Calculated properties

r2SCAN run on B20 MnSi, Si(2p) photoemission peak, reference: silicon, in space group 227 finished: core-level binding energy referenced to the Fermi level = 99.19 eV, core-level shift = 0.40 eV, core-level shift excluding final-state screening = 0.60 eV, relaxation contribution to the binding energy shift = -0.19 eV
r2SCAN run on V₃Te₄ (space group No. 12), Te(3d) photoemission peak, reference: NiTe2, in space group 164 finished: core-level binding energy referenced to the Fermi level = 572.30 eV, core-level shift = -0.32 eV, core-level shift excluding final-state screening = -0.81 eV, relaxation contribution to the binding energy shift = 0.48 eV
HSE06 run on delta-Ni2Al3 (space group P-3m1), Ni 2p3/2 core level finished: core-level binding energy referenced to the Fermi level = 850.99 eV
r2SCAN run on NiCu (space group No. 129), Ni(2p) photoemission peak, reference: NiAl, in space group 221 finished: core-level binding energy referenced to the Fermi level = 852.03 eV, core-level shift = -0.77 eV, core-level shift excluding final-state screening = -0.05 eV, relaxation contribution to the binding energy shift = -0.72 eV